First-principles data

hybrid DFT (HSE06) run on cristobalite-type PON [I2₁2₁2₁] finished: calculated Eg^dir = 7.25 eV